DFT results

## La3GeS2 (#164)
r2SCAN results
density: 5.546 g/cm³
mean distance to the nearest neighbour: 2.993 Å
lattice constant a: 4.304 Å
lattice constant c: 10.33 Å
mean distance from the La site to its 6 nearest neighbours: 3.024 Å